DFT results

[r²SCAN+rVV10+SOC] Au3 Ba2 Ge1 Sn4 in P4̄m2, neutral gold vacancy (5-fold site), supercell of 30 atoms: average DOS within approximately ±0.4 eV of the Fermi level = 0.385 states/eV per atom
[HSE06+D3(BJ)] Ag1 O5 Se2 in P1̄, neutral oxygen vacancy (site 5 of 5), supercell of 32 atoms: net spin magnetic moment per cell = 0.000 Bohr magnetons, largest local magnetic moment (spin contribution) = 0.460 Bohr magnetons
[r²SCAN] Hf1 N3 Ti2 in P4/nmm, neutral titanium-on-hafnium antisite, supercell of 48 atoms: average DOS within approximately ±0.4 eV of the Fermi level = 0.395 states/eV per atom
[HSE] Ba1 O4 W1 in P2₁/m, (001) face, 7.3 Å slab: calculated minimum vertical band gap = 4.084 eV
[r²SCAN] Fe3 O4 in Amm2, copper substitutional on iron (site 1 of 2), 1/18 substitution: average DOS within approximately ±0.4 eV of the Fermi level = 0.265 states/eV per atom, spin polarization ratio near the Fermi energy = 3.61 %, net spin magnetic moment per cell = 3.011 Bohr magnetons, largest local magnetic moment (spin contribution) = 3.911 Bohr magnetons
[HSE] Mn1 Se1 Te1 in P3m1, 2D sheet, number of layers: 3: calculated bandgap energy = 0.00 eV
[AM05] La4 Ni3 Sb8 in Fmm2, neutral nickel vacancy (site 1 of 2), supercell of 30 atoms: average DOS within approximately ±0.4 eV of the Fermi level = 0.600 states/eV per atom
[HSE06+D3] Pt1 Se4 Zr1 in C2/m: mean interlayer distance = 6.308 Å
[r²SCAN+SOC] Ag14 Au1 Bi1 in Amm2, neutral silver vacancy (site 5 of 7), 32-atom cell, chemical potentials of the pure elements (remark: doubtful: it includes the strain energy of another functional's geometry): defect formation enthalpy ΔHf = 0.90 eV
[MGGAC] Al2 Pt1 Sr1 in R3̄m, (112̄0) face, 10.8 Å slab: calculated bandgap energy = 0.00 eV
[PET-OMat-S (machine-learned potential)] Br6 Ge1 Sb1 Tl1 in P312: minimum optical phonon frequency ω_min at the Γ point (imaginary modes negative) = -33.00 1/cm
[GGA-PBEsol] A15 V3Ge in Pm-3n, Rh substituting for Ge, 1 in 8: substitution energy E_sub = 0.15 eV